{"formula": "EuScAl₈", "sg": "C2/m", "case": "uniaxial strain ∥ [010]: -2.25%, transverse dimensions constant", "xc": "DFT (LDA)", "density of states within about 0.2 eV of the Fermi energy [states/eV per atom]": 0.524, "electron spin polarization in an energy window around E_F [%]": 15.69, "maximum local spin moment [Bohr magnetons]": 6.506, "E_strain [meV per atom]": 3.153, "uniaxial stress (tension positive) [GPa]": -2.322}
{"formula": "BaZnVO₄", "sg": "I4mm", "xc": "DFT (LDA)", "density of states within about 0.2 eV of the Fermi energy [states/eV per atom]": 0.399}
{"formula": "HfCo₂Cu", "sg": "P3m1", "case": "lattice fixed to that of TiCo₂Cu", "xc": "DFT-PBEsol", "density of states within about 0.2 eV of the Fermi energy [states/eV per atom]": 0.778, "average Fermi velocity [10⁵ m/s]": 3.086, "electron spin polarization in an energy window around E_F [%]": -37.81, "maximum local spin moment [Bohr magnetons]": 1.559}
{"formula": "Co₂Pt₂PdNi", "sg": "C2/m", "case": "P = 6 GPa", "xc": "PW91", "density of states within about 0.2 eV of the Fermi energy [states/eV per atom]": 1.051, "electron spin polarization in an energy window around E_F [%]": -57.37, "maximum local spin moment [Bohr magnetons]": 1.891}
{"formula": "La2CoNi", "sg": "R3m", "case": "at 4 GPa", "xc": "TPSS", "density of states within about 0.2 eV of the Fermi energy [states/eV per atom]": 1.157}
{"formula": "V₂AlC MAX phase", "case": "(0001)-plane biaxial strain: +2%", "xc": "DFT-PBEsol", "density of states within about 0.2 eV of the Fermi energy [states/eV per atom]": 0.566, "E_strain [meV per atom]": 9.641, "⟨σ_∥⟩ (tension positive) [GPa]": 6.694}
{"formula": "D0a NbNi₃", "case": "(010)-plane biaxial strain: +1.2%", "xc": "LDA (VWN)", "density of states within about 0.2 eV of the Fermi energy [states/eV per atom]": 0.651}
{"formula": "ordered LiCa₂Zn₀.₅Cd₀.₅", "sg": "R3̄m", "xc": "DFT-PBEsol", "density of states within about 0.2 eV of the Fermi energy [states/eV per atom]": 0.971}
{"formula": "Ni₃Cu₃Sn₂", "sg": "R3m", "case": "P = 20 GPa", "xc": "r2SCAN+SOC", "density of states within about 0.2 eV of the Fermi energy [states/eV per atom]": 0.382}
{"formula": "CsNO", "sg": "Amm2", "xc": "DFT-PBEsol", "density of states within about 0.2 eV of the Fermi energy [states/eV per atom]": 1.310, "average Fermi velocity [10⁵ m/s]": 1.866}
{"formula": "TaVC2", "sg": "P4/mmm", "xc": "PW91", "density of states within about 0.2 eV of the Fermi energy [states/eV per atom]": 0.515, "average Fermi velocity [10⁵ m/s]": 5.083}
{"formula": "W₂Re", "sg": "Fmmm", "case": "(001)-plane biaxial strain: +1%", "xc": "TPSS", "density of states within about 0.2 eV of the Fermi energy [states/eV per atom]": 0.758, "average Fermi velocity [10⁵ m/s]": 6.641}
{"formula": "FeS", "case": "ultrathin sheet", "xc": "optB88-vdW", "density of states within about 0.2 eV of the Fermi energy [states/eV per atom]": 0.541}
{"formula": "Th₂Ag", "sg": "I4/mcm", "xc": "r2SCAN+D3(BJ)-ATM", "density of states within about 0.2 eV of the Fermi energy [states/eV per atom]": 1.178}
{"formula": "CoNiCuAl₃", "sg": "P4mm", "xc": "DFT-PBEsol", "density of states within about 0.2 eV of the Fermi energy [states/eV per atom]": 0.328, "electron spin polarization in an energy window around E_F [%]": 16.12, "maximum local spin moment [Bohr magnetons]": 0.387}
{"formula": "Ti₂CS₂", "sg": "I4/mmm", "case": "(001)-plane biaxial strain: -1%", "xc": "DFT (LDA)", "remark": "doubtful", "density of states within about 0.2 eV of the Fermi energy [states/eV per atom]": 0.265}
{"formula": "Sr₂GaAl₂Ge", "sg": "Pmm2", "xc": "DFT-PBEsol", "density of states within about 0.2 eV of the Fermi energy [states/eV per atom]": 0.357}
{"formula": "TaGeSi", "sg": "I4mm", "case": "lattice fixed to that of MoGeSi", "xc": "DFT-PBEsol", "density of states within about 0.2 eV of the Fermi energy [states/eV per atom]": 0.266, "average Fermi velocity [10⁵ m/s]": 7.973}
{"formula": "BaTaO₃", "sg": "Pm3̄m", "xc": "DFT (LDA)", "density of states within about 0.2 eV of the Fermi energy [states/eV per atom]": 0.219}
{"formula": "InScMn₂O₆", "sg": "P3̄m1", "case": "ferromagnetic (0001) planes stacked antiferromagnetically", "xc": "DFT-PBE", "density of states within about 0.2 eV of the Fermi energy [states/eV per atom]": 0.145, "maximum local spin moment [Bohr magnetons]": 3.808}
{"formula": "AuInSeTe", "sg": "R3m", "xc": "DFT-PBE", "density of states within about 0.2 eV of the Fermi energy [states/eV per atom]": 0.237, "average Fermi velocity [10⁵ m/s]": 4.250}
{"formula": "ZrTiSi2", "sg": "Pmmm", "xc": "LDA (VWN)", "density of states within about 0.2 eV of the Fermi energy [states/eV per atom]": 0.522, "average Fermi velocity [10⁵ m/s]": 4.492}
{"formula": "alpha-WB", "case": "under uniaxial strain of -4.5% in the [001] direction", "xc": "DFT-PBEsol", "density of states within about 0.2 eV of the Fermi energy [states/eV per atom]": 0.302, "E_strain [meV per atom]": 36.44, "uniaxial stress (tension positive) [GPa]": -26.13}
{"formula": "HfNiSi₂", "sg": "P4/mmm", "xc": "DFT-PBE", "density of states within about 0.2 eV of the Fermi energy [states/eV per atom]": 0.479, "average Fermi velocity [10⁵ m/s]": 5.077}
{"formula": "MnP-type NiGe", "case": "(001)-plane biaxial strain: +1.5%", "xc": "DFT-PBE", "density of states within about 0.2 eV of the Fermi energy [states/eV per atom]": 0.311, "E_strain [meV per atom]": 3.945, "⟨σ_∥⟩ (tension positive) [GPa]": 3.013}
{"formula": "CuO", "sg": "P4₂/mmc", "xc": "DFT-PBEsol", "density of states within about 0.2 eV of the Fermi energy [states/eV per atom]": 0.562, "average Fermi velocity [10⁵ m/s]": 2.944}
{"formula": "PtNi₃Ge₂Si₂", "sg": "Pm", "xc": "DFT-PBE", "density of states within about 0.2 eV of the Fermi energy [states/eV per atom]": 0.334}
{"formula": "AcH2", "sg": "Fm-3m", "case": "-0.75% uniaxial strain along [111]", "xc": "DFT-PBEsol", "density of states within about 0.2 eV of the Fermi energy [states/eV per atom]": 0.299, "average Fermi velocity [10⁵ m/s]": 5.707, "E_strain [meV per atom]": 0.352, "uniaxial stress (tension positive) [GPa]": -0.808}
{"formula": "Ni₂InBi", "sg": "P4mm", "case": "P = 8 GPa", "xc": "DFT-r2SCAN", "density of states within about 0.2 eV of the Fermi energy [states/eV per atom]": 0.383, "average Fermi velocity [10⁵ m/s]": 5.760}
{"formula": "NaPt₃Al", "sg": "P6/mmm", "case": "under uniaxial strain of +2% in the [0001] direction", "xc": "revPBE", "density of states within about 0.2 eV of the Fermi energy [states/eV per atom]": 0.333}
{"formula": "Mo₃CrCN₃", "sg": "Pm", "case": "P = 6 GPa", "xc": "SCAN", "density of states within about 0.2 eV of the Fermi energy [states/eV per atom]": 0.511}
{"formula": "ZrCrN2", "sg": "P-3m1", "case": "on the lattice of ZrMoN2", "xc": "DFT-r2SCAN", "density of states within about 0.2 eV of the Fermi energy [states/eV per atom]": 0.309, "electron spin polarization in an energy window around E_F [%]": 26.25, "maximum local spin moment [Bohr magnetons]": 2.385}